{"formula": "Sc4O4Se3", "sg": "Amm2, #38", "xc": "r²SCAN+rVV10, without spin-orbit coupling, averaged at 300 K, over all directions", "mean hole effective mass mh* [mₑ]": 0.49}
{"formula": "Ni5ZrO4(BO3)2", "sg": "Pnma, #62", "xc": "r²SCAN+U, averaged at 300 K, over all directions", "mean hole effective mass mh* [mₑ]": 4.59}
{"formula": "AgMo2SbO8", "sg": "C2/m, #12", "xc": "r²SCAN+rVV10, averaged at 300 K", "mean hole effective mass mh* [mₑ]": 1.79}
{"formula": "normal spinel magnesium aluminium oxide", "xc": "r²SCAN+rVV10, averaged at 300 K", "mean hole effective mass mh* [mₑ]": 3.76}
{"formula": "P2-type sodium cobalt oxide", "xc": "r²SCAN, averaged at 300 K, over all directions", "mean hole effective mass mh* [mₑ]": 4.49}
{"formula": "alpha-LiAlO2", "sg": "R-3m", "xc": "r²SCAN+rVV10, averaged at 300 K", "mean hole effective mass mh* [mₑ]": 1.87}
{"formula": "ZnBeSi2N4", "sg": "Pc, #7", "xc": "r²SCAN, averaged at 300 K, over all directions", "mean hole effective mass mh* [mₑ]": 1.46}
{"formula": "ilmenite-type magnesium metastannate", "xc": "r²SCAN+rVV10, averaged at 300 K", "mean hole effective mass mh* [mₑ]": 2.66}
{"formula": "Ba2CdGe2O7", "sg": "P-42_1m, #113", "xc": "r²SCAN+rVV10, without spin-orbit coupling, averaged at 300 K, over all directions", "mean hole effective mass mh* [mₑ]": 4.28}
{"formula": "MgGa2SiN4", "sg": "I-42m, #121", "xc": "r²SCAN, averaged at 300 K, over all directions", "mean hole effective mass mh* [mₑ]": 1.24}
{"formula": "ScInS3", "sg": "Cmc2_1, #36", "xc": "r²SCAN+rVV10, without spin-orbit coupling, averaged at 300 K, over all directions", "mean hole effective mass mh* [mₑ]": 0.72}
{"formula": "Ca3Al2O6", "sg": "I4/mmm", "xc": "r²SCAN, averaged at 300 K, over all directions", "mean hole effective mass mh* [mₑ]": 1.07}
{"formula": "HfTeO5", "sg": "C2/c, #15", "xc": "r²SCAN, averaged at 300 K, over all directions", "mean hole effective mass mh* [mₑ]": 2.08}
{"formula": "BiAuMo2O8", "sg": "C2/m, #12", "xc": "r²SCAN+rVV10, averaged at 300 K", "mean hole effective mass mh* [mₑ]": 2.54}
{"formula": "ordered Ba0.75Sr0.25TiO3", "sg": "I4mm, #107", "xc": "r²SCAN+rVV10, averaged at 300 K", "mean hole effective mass mh* [mₑ]": 1.55}
{"formula": "BaSiN2", "sg": "Cmce, #64", "xc": "r²SCAN, averaged at 300 K, over all directions", "mean hole effective mass mh* [mₑ]": 0.98}
{"formula": "GdMnO3", "sg": "Pnma", "xc": "r²SCAN+U+rVV10, without spin-orbit coupling, averaged at 300 K, over all directions", "mean hole effective mass mh* [mₑ]": 2.59}
{"formula": "Sc3IrO6", "sg": "R-3, #148", "xc": "r²SCAN, averaged at 300 K, over all directions", "mean hole effective mass mh* [mₑ]": 3.78}
{"formula": "Sr2GeS4", "sg": "Ama2, #40", "xc": "r²SCAN, averaged at 300 K, over all directions", "mean hole effective mass mh* [mₑ]": 2.03}
{"formula": "Na2SnTeO6", "sg": "P2_1/c, #14", "xc": "r²SCAN, averaged at 300 K, over all directions", "mean hole effective mass mh* [mₑ]": 4.62}
{"formula": "Ca2HgZnS4", "sg": "I-42m", "xc": "r²SCAN, averaged at 300 K, over all directions", "mean hole effective mass mh* [mₑ]": 2.40}
{"formula": "HoMnO4", "sg": "I4_1/amd, #141", "xc": "r²SCAN+rVV10, without spin-orbit coupling, averaged at 300 K, over all directions", "mean hole effective mass mh* [mₑ]": 4.41}
{"formula": "LiCl", "sg": "P63mc", "xc": "r²SCAN+rVV10, averaged at 300 K", "mean hole effective mass mh* [mₑ]": 2.12}
{"formula": "β-lithium beryllium silicate", "xc": "r²SCAN+rVV10, averaged at 300 K", "mean hole effective mass mh* [mₑ]": 3.52}
{"formula": "Zn2TeO5", "sg": "C2/c, #15", "xc": "r²SCAN+rVV10, averaged at 300 K", "mean hole effective mass mh* [mₑ]": 3.33}
{"formula": "ordered AlSb0.5P0.5", "sg": "I-42d, #122", "xc": "r²SCAN+rVV10, without spin-orbit coupling, averaged at 300 K, over all directions", "mean hole effective mass mh* [mₑ]": 0.59}
{"formula": "calcium indium oxide (CaIn2O4)", "sg": "Pnma, #62", "xc": "a calculation of effective masses (r²SCAN on HSE06's structure, without spin-orbit coupling)", "mean hole effective mass mh* [mₑ]": 4.34, "minimum eigenvalue of the hole effective-mass tensor [mₑ]": 2.87, "hole effective mass in the heaviest direction [mₑ]": 9.12, "density of states effective mass of holes mdh [mₑ]": 14.06, "energy separation to the next band at the valence band maximum [eV]": 0.07, "smallest energy separation to the next band among states near the valence band maximum [eV]": 0.00}
{"formula": "Sr2NiUO6", "sg": "P21/c", "xc": "r²SCAN+U+rVV10, without spin-orbit coupling, averaged at 300 K, over all directions", "mean hole effective mass mh* [mₑ]": 1.55}
{"formula": "Ca2Ni3O8", "sg": "C2/m", "xc": "r²SCAN+U+rVV10, without spin-orbit coupling, averaged at 300 K, over all directions", "mean hole effective mass mh* [mₑ]": 2.96}
{"formula": "Ba2ZnSi2O7", "sg": "C2/c, #15", "xc": "r²SCAN+rVV10, averaged at 300 K", "mean hole effective mass mh* [mₑ]": 3.41}
{"formula": "silicon monotelluride (SiTe)", "sg": "Cmc2_1, #36", "xc": "r²SCAN, without spin-orbit coupling, averaged at 300 K, over all directions", "mean hole effective mass mh* [mₑ]": 0.45}
{"formula": "NaTbP2S6", "sg": "P-1, #2", "xc": "r²SCAN, averaged at 300 K, over all directions", "mean hole effective mass mh* [mₑ]": 2.10}